Crystal  Symmetry  Method  Atomic volume [Å^3/atom]
NiMnO2  R-3m  r²SCAN+rVV10  10
LiRh6P4  #187  r²SCAN  14
CaCrF4  #124  r²SCAN  14
CrVO3  R3c  PBE  10